First-principles data

When InN:Ge (P6_3mc, N_Ge = 8.9×10²⁰ cm⁻³, substitutional on 2.78% of the In sublattice) (periodic dopants in charge state q = 0, undoped lattice parameters from r2SCAN, w/o SOC) is calculated with HSE06 on r2SCAN geometries (remark: this method missed its lab check), the Fermi level position above the VBM is 2.144 eV, the increase in the optical gap ΔE_g,opt is 1.653 eV, the m*_opt (electrons) is 0.380 m₀ and the plasma energy E_p without background dielectric screening is 1.80 eV.
We ran LAK on r2SCAN geometries on InN:Ge (P6_3mc, N_Ge = 4.5×10²⁰ cm⁻³, substitutional on 1.39% of the In sublattice) (periodic dopants in charge state q = 0, undoped lattice parameters from r2SCAN, w/o SOC) (remark: the same calculation in HSE06 missed its lab check) and found that its Fermi level position above the VBM is 1.506 eV, its increase in the optical gap ΔE_g,opt is 1.263 eV, its m*_opt (electrons) is 0.326 m₀ and its plasma energy E_p without background dielectric screening is 1.37 eV.